Calculated properties

At the r²SCAN+rVV10 level, the reaction O-H* + Hf(NMe2)4 → O-Hf(NMe2)3* + HNMe2 (Hf(NMe2)4 = tetrakis(dimethylamido)hafnium) at a full inhibitor layer of butylphosphonic acid (bound by BuPO3H2 + OH* → PC4H10O3* + H2O; 1.4 per nm²) on amorphous WO$_{3}$ with 4.1 × 10¹⁴ OH/cm² (model of W native oxide) (in-plane cell area 1.46 nm²) (remark: an unconfirmed saddle; may be too low, as electrons probably enter the slab's coarsely sampled conduction band; one patch of a glass that a learned potential made) shows a reacting H-N distance at the transition state of 1.77 Å, a reacting Hf-O distance at the transition state of 2.51 Å, a reacting O-H distance at the transition state of 1.02 Å and a reacting Hf-N distance at the transition state of 2.13 Å. At the rev-vdW-DF2//r²SCAN+rVV10 level, the reaction MoCl5 → MoCl4* + Cl* at a full inhibitor layer of (3-aminopropyl)triethoxysilane (bound by APTES → SiC7H18NO2* + C2H5O*; 1.3 per nm²) on bare W(110) (1.48 nm² cell) (remark: not checked against measurements; from a constrained structure, not a true saddle; the reference layer relaxed to a lower form) shows an E$_{TS}$ − E(separated reactants) of -4.11 eV and a change in transition-state energy on inhibition, inhibited minus uninhibited, most favourable site on each surface of 2.02 eV. According to rev-vdW-DF2//r²SCAN+rVV10, the reaction [C4H9S]* + SiH(NMe2)3 → NMe2* + [C4H9S]SiH(NMe2)2 (SiH(NMe2)3 = tris(dimethylamino)silane) at a full inhibitor layer of butanethiol (bound by BuSH → C4H9S* + ½ H2; 5.7 per nm²), less one molecule per cell, on clean Ru(0001) (in-plane cell area 1.57 nm²) (remark: not checked against measurements; from a constrained structure, not a true saddle) has an E$_{TS}$ − E(separated reactants) of 4.20 eV and a reaction barrier from the adsorbed state of 4.73 eV. At the transition-state theory on r²SCAN+rVV10 level, the reaction Ru(acac)2(CO)2 → Ru(acac)(CO)2* + acac* (Ru(acac)2(CO)2 = bis(acetylacetonato)dicarbonylruthenium) at a full inhibitor layer of butanethiol (bound by BuSH → C4H9S* + ½ H2; 6.1 per nm²) on bare Cu(111) (1.48 nm² cell, gas at 10 Pa) (remark: not checked against measurements; a surface atom is drawn up, over an unknown barrier; from a constrained structure, not a true saddle; its electronic state is in doubt; the final products' energy is unknown; with estimated vibrations) shows a log10(r$_{net}$ / s⁻¹) per site at 150 °C, competing reactions neglected of -33.2, a log10(r$_{net}$ / s⁻¹) per site at 250 °C, competing reactions neglected of -27.2 and a log10(r$_{net}$ / s⁻¹) per site at 350 °C, competing reactions neglected of -23.2. According to transition-state theory on optB88-vdW//r²SCAN+rVV10, bis(ethylcyclopentadienyl)ruthenium adsorbed on a full inhibitor layer of (dimethylamino)trimethylsilane (bound by SiMe3(NMe2) + H* → SiC3H9* + C2H7N; 2.8 per nm²) on OH-terminated wz-CoO(0001), 5.7 bridge-bonded OH per nm², a model for cobalt's native oxide (in-plane cell area 1.40 nm²) (remark: not checked against measurements; this method nearly closes the oxide's gap; with estimated vibrations) has a lg(k$_{des}$/s⁻¹), molecular desorption, T = 150 °C of 9.9, a lg(k$_{des}$/s⁻¹), molecular desorption, T = 250 °C of 11.5 and a lg(k$_{des}$/s⁻¹), molecular desorption, T = 350 °C of 12.6. At the transition-state theory on optB88-vdW//r²SCAN+rVV10 level, the reaction O-H* + ZrCl4 → O-ZrCl3* + HCl at a full inhibitor layer of (dimethylamino)trimethylsilane (bound by SiMe3(NMe2) + H* → SiC3H9* + C2H7N; 2.5 per nm²), less one molecule per cell, on a-HfO$_{2}$ slab with 6.7 surface OH per nm² (1.19 nm² supercell, gas pressure 10 Pa) (remark: not checked against measurements; one patch of a glass that a learned potential made; with estimated vibrations) shows a log10(r$_{net}$ / s⁻¹) per site at 150 °C, competing reactions neglected of 3.7, a log10(r$_{net}$ / s⁻¹) per site at 250 °C, competing reactions neglected of 4.2 and a log10(r$_{net}$ / s⁻¹) per site at 350 °C, competing reactions neglected of 4.1. At the r²SCAN+rVV10 level, the reaction C2H5S* → C2H5* + S* at a full inhibitor layer of diethyl sulfide (bound by Et2S → C2H5S* + C2H5*; 2.2 per nm²) on pristine TiN(100) (in-plane cell area 1.78 nm²) (remark: the reference surface relaxed to a lower form) shows a d$_{TS}$(S–C) of the bond cleaved in the reaction of 2.71 Å, a lower bound on the magnitude of the imaginary vibrational frequency at the transition state of 282 cm⁻¹ and a ZPE contribution to the barrier height of -0.09 eV. At the optB88-vdW//r²SCAN+rVV10 level, the reaction Ge-H* + SiH3Cl → Ge-Cl* + SiH4 on H-covered Si$_{0.5}$Ge$_{0.5}$(100)-(2×1) in which both atoms of every dimer carry one H each (in-plane cell area 1.22 nm²) (remark: r2SCAN+rVV10 missed its lab check on barriers; one random arrangement of the alloy) shows a reaction barrier from the adsorbed state of 1.40 eV and an E$_{TS}$ − E(separated reactants) of 1.05 eV. According to transition-state theory on rev-vdW-DF2//r²SCAN+rVV10, the reaction Ru(C5H5)(CO)2* + H2 → RuH(C5H5)(CO)2* + H* (with that H on an atom that held the fragment) on β-Si3N4(0001) with 6.0 OH and 6.0 NH per nm², carrying the product of O-H* + RuCpEt(CO)2 → O-Ru(C5H5)(CO)2* + C2H6 (1.50 nm² cell, gas at 10 Pa) (remark: not checked against measurements; a by-product's leaving isn't counted; a product has no bond to the surface, and might desorb; other bonds change too; the slab has a lower form) has a log10(r$_{net}$ / s⁻¹) per site at 150 °C, competing reactions neglected of -13.2, a log10(r$_{net}$ / s⁻¹) per site at 250 °C, competing reactions neglected of -10.0, a log10(r$_{net}$ / s⁻¹) per site at 350 °C, competing reactions neglected of -7.9 and a log10(r$_{net}$ / s⁻¹) per site at 450 °C, competing reactions neglected of -7.4. At the HSE06-D3(BJ)//r²SCAN+rVV10 level, MoCl5 adsorbed on H-terminated 4H-SiC(0001) (one H per surface Si atom) (in-plane cell area 0.98 nm²) (remark: not checked against measurements; on the hexagonally stacked one of this polytype's two terraces) shows an E$_{ads}$ of the molecule (negative = bound) of -0.56 eV. At the optB88-vdW//r²SCAN+rVV10 level, the reaction HfCp2Cl2 → C10H9Cl2Hf* + H* (by C-H scission, with the H going to the surface's N; HfCp2Cl2 = dichlorobis(cyclopentadienyl)hafnium) on pristine cubic TaN(100), distorted (in-plane cell area 1.54 nm²) (remark: r2SCAN+rVV10 missed its lab check on barriers; a structure isn't fully relaxed; its electronic state is in doubt; the ideal slab's distortion is peculiar to this cell) shows a reaction barrier from the adsorbed state of 0.80 eV and an E$_{TS}$ − E(separated reactants) of -1.64 eV. At the transition-state theory on HSE06-D3(BJ)//r²SCAN+rVV10 level, the reaction N-H* + RuCp2 → N-Ru(C5H5)* + CpH (RuCp2 = bis(cyclopentadienyl)ruthenium) on (101) surface of α-cristobalite SiO$_{2}$ at a coverage of 4.9 NH$_{2}$ nm⁻² (1.63 nm² supercell, gas pressure 10 Pa) (remark: not checked against measurements; the slab has a lower form; the surface is metastable, as it has a lower form) shows an Arrhenius activation energy for desorption of the gaseous product at 250 °C of 0.94 eV and a base-10 logarithm of the product desorption rate constant in s⁻¹ at 250 °C of 9.3. At the transition-state theory on HSE06-D3(BJ)//r²SCAN+rVV10 level, the reaction O-H* + Ru(EtCp)(NC4H4) → O-Ru(EtCp)* + pyrrole (Ru(EtCp)(NC4H4) = (ethylcyclopentadienyl)(pyrrolyl)ruthenium) on a-TiO$_{2}$ slab with 4.1 surface OH per nm² (1.46 nm² supercell, gas pressure 10 Pa) (remark: r2SCAN+rVV10 missed its lab check on sticking probabilities; one patch of a glass that a learned potential made) shows a log10(r$_{net}$ / s⁻¹) per site at 150 °C, competing reactions neglected of 0.0. According to transition-state theory on HSE06-D3(BJ)//r²SCAN+rVV10, H2 adsorbed on Cu2O(100) with 5.6 bridging OH per nm² (a model of copper's native oxide), carrying the product of O-H* + CoCp2 → O-Co(C5H5)* + CpH (1.43 nm² supercell, gas pressure 10 Pa) (remark: not checked against measurements; a bond of the adsorbed molecule is much longer than in the gas; the precursor's own reaction is doubtful) has a log10 of the equilibrium fractional coverage by the intact molecule at 250 °C, ignoring reactions of -15.3. According to rev-vdW-DF2//r²SCAN+rVV10, the reaction C3H9Si* → CH3* + C2H6Si* at a full inhibitor layer of (dimethylamino)trimethylsilane (bound by SiMe3(NMe2) → SiC3H9* + C2H6N*; 1.3 per nm²) on bare C54-phase TiSi$_{2}$(001) (in-plane cell area 1.57 nm²) (remark: r2SCAN+rVV10 missed its lab check on layers' densities and losses; the products may lie far above their lowest places; the slab has a lower form) has a heat of reaction at the DFT energy level (ΔE), to adsorbed products of 0.55 eV. According to transition-state theory on rev-vdW-DF2//r²SCAN+rVV10, the reaction Ru(tmm)(CO)3 → Ru(tmm)(CO)2* + CO (Ru(tmm)(CO)3 = tricarbonyl(trimethylenemethane)ruthenium) at a full inhibitor layer of (dimethylamino)trimethylsilane (bound by SiMe3(NMe2) → SiC4H12N* + CH3*; 0.9 per nm²) on unpassivated a-Al$_{2}$O$_{3}$ slab without adsorbates (1.11 nm² supercell, gas pressure 10 Pa) (remark: not checked against measurements; an unconfirmed saddle; one patch of a glass that a learned potential made; the separated products may be too high; with estimated vibrations) has a log10(r$_{net}$ / s⁻¹) per site at 150 °C, competing reactions neglected of -11.3, a log10(r$_{net}$ / s⁻¹) per site at 250 °C, competing reactions neglected of -9.3 and a log10(r$_{net}$ / s⁻¹) per site at 350 °C, competing reactions neglected of -7.9. At the transition-state theory on rev-vdW-DF2//r²SCAN+rVV10 level, the reaction Hf(NMe2)4 → C8H23HfN4* + H* (by C-H scission; Hf(NMe2)4 = tetrakis(dimethylamido)hafnium) at a full inhibitor layer of butanethiol (bound by BuSH → C4H9S* + ½ H2; 7.0 per nm²) on clean Rh(111) (0.99 nm² supercell, gas pressure 10 Pa) (remark: not checked against measurements; a surface atom is drawn up, over an unknown barrier; from a constrained structure, not a true saddle; its electronic state is in doubt; r2SCAN+rVV10's magnetism here may be an artefact; the final products' energy is unknown; with estimated vibrations) shows a log10(r$_{net}$ / s⁻¹) per site at 150 °C, competing reactions neglected of -91.5, a log10(r$_{net}$ / s⁻¹) per site at 250 °C, competing reactions neglected of -75.3 and a log10(r$_{net}$ / s⁻¹) per site at 350 °C, competing reactions neglected of -64.3. At the rev-vdW-DF2//r²SCAN+rVV10 level, the reaction O-H* + Hf(NMe2)4 → O-Hf(NMe2)3* + HNMe2 (Hf(NMe2)4 = tetrakis(dimethylamido)hafnium) at a full inhibitor layer of pyridine (bound by pyridine → C5H4N* + H*; 2.0 per nm²) on amorphous MoO$_{3}$ surface bearing 4.1 OH groups per square nanometer, a model of the native oxide on Mo metal (in-plane cell area 1.46 nm²) (remark: not checked against measurements; a structure isn't fully relaxed; its electronic state is in doubt; one patch of a glass that a learned potential made) shows an E(adsorbed products) − E(separated reactants) of -1.83 eV.